DFT-r2SCAN predicts that a K substitutional on Al (K_Al) in aluminium nitride (spin state with total moment 0 μB for defect charge +2 and 1 μB for defect charge +1) (remark: the spin is unsure; may be a broken-symmetry spin state) has a mass-weighted displacement ΔQ between the charge states (+2/+1) of 1.08 amu^½ Å and a largest displacement of an atom between the charge states (+2/+1) of 0.09 Å. HISS gives a Fe substitutional on Ti (Fe_Ti) in rutile (titanium(IV) oxide) (spin state with total moment 3 μB for defect charge +1 and 4 μB for defect charge 0) (remark: one charge is never the lowest (negative U); the spin is unsure; depends on the cell's size) a mass-weighted displacement ΔQ between the charge states (+1/0) of 2.41 amu^½ Å and a largest displacement of an atom between the charge states (+1/0) of 0.21 Å. DFT-HSE06 gives an O-vacancy defect near the SiO₂–4H-SiC(1-100) interface (a-SiO₂ side, 5.5 Å from interface 1, site with 2 Si nearest neighbors) (remark: one site in one model; this method missed its lab check; includes rebonding) a mass-weighted displacement ΔQ between the charge states (+2/0) of 9.2 amu^½ Å. DFT-r2SCAN predicts that vanadium (V, which isn't a vacancy) on La's site in hexagonal La2O3 (P-3m1) (net spin 2 μB at charge 0 and 3 μB at charge -1) has a mass-weighted displacement ΔQ between the charge states (0/-1) of 6.85 amu^½ Å and a largest displacement of an atom between the charge states (0/-1) of 0.80 Å. DFT-r2SCAN predicts that a Ti substitutional on Hf (Ti_Hf) in hafnium zirconate (Pc) (spin state with total moment 1 μB for defect charge -1 and 2 μB for defect charge -2) has a mass-weighted displacement ΔQ between the charge states (-1/-2) of 1.21 amu^½ Å and a largest displacement of an atom between the charge states (-1/-2) of 0.14 Å. DD-r2SCAN predicts that a Si–Ge defect pair (Si_C–Ge_Si) in 4H-carborundum (P6₃mc) (at the h site of Si and the k site of C, spin moment 1 μB in charge state +1 and 0 μB in charge state 0) (remark: the same atoms are lower as another defect) has a mass-weighted displacement ΔQ between the charge states (+1/0) of 0.75 amu^½ Å and a largest displacement of an atom between the charge states (+1/0) of 0.05 Å. DFT-HSE06 gives Ga on Si's site next to a vacancy of Ge in zinc-blende SiGe (F-43m) (an ordered alloy, net spin 0 μB at charge +1 and 1 μB at charge 0) (remark: the same atoms are lower as another defect) a mass-weighted displacement ΔQ between the charge states (+1/0) of 3.87 amu^½ Å and a largest displacement of an atom between the charge states (+1/0) of 0.31 Å. DFT-r2SCAN predicts that C on Al's site in α-Al2O3 (R-3c) (net spin 2 μB at charge +3 and 1 μB at charge +2) (remark: one charge would lose its carrier to a band) has a mass-weighted displacement ΔQ between the charge states (+3/+2) of 1.21 amu^½ Å and a largest displacement of an atom between the charge states (+3/+2) of 0.10 Å. DFT-r2SCAN predicts that a Cu dopant on a B site in c-BN (spin magnetic moments of 3 and 2 μB in charge states +1 and 0, respectively) has a mass-weighted displacement ΔQ between the charge states (+1/0) of 0.77 amu^½ Å and a largest displacement of an atom between the charge states (+1/0) of 0.07 Å. DFT-r2SCAN predicts that a missing As atom (v_As) in aluminium arsenide (spin state with total moment 1 μB for defect charge 0 and 0 μB for defect charge -1) (remark: one charge is never the lowest (negative U)) has a mass-weighted displacement ΔQ between the charge states (0/-1) of 3.82 amu^½ Å and a largest displacement of an atom between the charge states (0/-1) of 0.25 Å. HISS predicts that a Ti substitutional on Ga (Ti_Ga) in gallium monophosphide (spin state with total moment 0 μB for defect charge +1 and 1 μB for defect charge 0) has a mass-weighted displacement ΔQ between the charge states (+1/0) of 1.23 amu^½ Å and a largest displacement of an atom between the charge states (+1/0) of 0.06 Å. DD-r2SCAN predicts that Cu on Y's site in cubic Y2O3 (Ia-3) (on the Y site with 6 O neighbours at a mean 2.28 Å, net spin 2 μB at charge 0 and 1 μB at charge -1, in a metastable form at charge 0) has a mass-weighted displacement ΔQ between the charge states (0/-1) of 2.78 amu^½ Å and a largest displacement of an atom between the charge states (0/-1) of 0.16 Å. DD-r2SCAN gives a Mg substitutional on Ge (Mg_Ge) in hexagonal germanium(IV) oxide (spin magnetic moments of 4 and 3 μB in charge states +2 and +1, respectively, metastable in charge state +1) (remark: it has rearranged away from the named sites; the same atoms are lower as another defect; the spin is unsure) a mass-weighted displacement ΔQ between the charge states (+2/+1) of 3.17 amu^½ Å and a largest displacement of an atom between the charge states (+2/+1) of 0.25 Å. DFT-HSE06 predicts that interstitial H near the Si(001)/Al₂O₃ interface (0.8 Å into the Si from interface 1, the upper (001) face of Si against Al2O3, bonded to 1 O at charge +1, bonded to 1 Si at charge -1) (remark: one site in one model; a metastable level; its rebonding leaves an atom further out short of a bond; this method missed its lab check; includes rebonding) has a mass-weighted displacement ΔQ between the charge states (0/-1) of 7.0 amu^½ Å. HISS gives a Mg–Be defect pair (Mg_Ga–Be_Ga) in gallium mononitride (spin state with total moment 1 μB for defect charge -1 and 0 μB for defect charge -2) (remark: the pair isn't bound at some charges) a mass-weighted displacement ΔQ between the charge states (-1/-2) of 1.66 amu^½ Å and a largest displacement of an atom between the charge states (-1/-2) of 0.15 Å. DD-r2SCAN gives a Ni substitutional on Al (Ni_Al) in rhombohedral lanthanum aluminium oxide (spin state with total moment 0 μB for defect charge +1 and 1 μB for defect charge 0) a mass-weighted displacement ΔQ between the charge states (+1/0) of 1.99 amu^½ Å and a largest displacement of an atom between the charge states (+1/0) of 0.16 Å. HISS gives Zr on a lattice site (Zr_C) in cubic diamond (carbon) (spin state with total moment 1 μB for defect charge +1 and 0 μB for defect charge 0) a mass-weighted displacement ΔQ between the charge states (+1/0) of 0.81 amu^½ Å and a largest displacement of an atom between the charge states (+1/0) of 0.12 Å. DFT-HSE06 gives V_Al near the interface of coherently strained Al₀.₂₅Ga₀.₇₅N on GaN(0001) (interface 2: N-polar GaN(000-1) in contact with Al₀.₂₅Ga₀.₇₅N, site 3.5 Å into Al₀.₂₅Ga₀.₇₅N with 4 N neighbours) (remark: one site in one model; the defect moves or rebonds away from this site; this method missed its lab check; includes rebonding) a mass-weighted displacement ΔQ between the charge states (+3/0) of 11.5 amu^½ Å. DFT-r2SCAN gives a F–C defect pair (Fᵢ–C_Si) in elemental silicon (spin state with total moment 0 μB for defect charge +1 and 1 μB for defect charge 0) (remark: one charge is never the lowest (negative U)) a mass-weighted displacement ΔQ between the charge states (+1/0) of 1.23 amu^½ Å and a largest displacement of an atom between the charge states (+1/0) of 0.16 Å. DFT-r2SCAN predicts that C on Ge's site next to P on Ge's site in diamond-cubic Ge (Fd-3m) (net spin 1 μB at charge 0 and 0 μB at charge -1) (remark: the pair isn't bound at some charges) has a mass-weighted displacement ΔQ between the charge states (0/-1) of 1.34 amu^½ Å and a largest displacement of an atom between the charge states (0/-1) of 0.15 Å. DFT-HSE06 predicts that O_i near the a-HfO₂/a-Al₂O₃ interface (in amorphous Al₂O₃, 1.9 Å from interface 1, coordinated by 1 Al and 2 Hf in charge state +2 and by 2 Al and 1 Hf in charge state -2) (remark: one site in one model; a metastable level; the defect moves or rebonds away from this site; its depth differs with its charge; this method missed its lab check; includes rebonding) has a mass-weighted displacement ΔQ between the charge states (0/-1) of 15.8 amu^½ Å. DFT-r2SCAN predicts that a vacancy of O in cubic Sc2O3 (Ia-3) (net spin 1 μB at charge +1 and 0 μB at charge 0) has a mass-weighted displacement ΔQ between the charge states (+1/0) of 1.40 amu^½ Å and a largest displacement of an atom between the charge states (+1/0) of 0.10 Å. DD-r2SCAN predicts that a missing Ca atom (v_Ca) in fluorite calcium difluoride (spin state with total moment 1 μB for defect charge -1 and 0 μB for defect charge -2) has a mass-weighted displacement ΔQ between the charge states (-1/-2) of 6.28 amu^½ Å and a largest displacement of an atom between the charge states (-1/-2) of 1.20 Å. DD-r2SCAN gives a C–B defect pair (C_N–B_Si) in beta-trisilicon tetranitride (on N bonded to 3 Si at 1.73 Å on average, magnetization 0 μB per cell at charge +2 and 1 μB per cell at charge +1) a mass-weighted displacement ΔQ between the charge states (+2/+1) of 3.84 amu^½ Å and a largest displacement of an atom between the charge states (+2/+1) of 0.57 Å.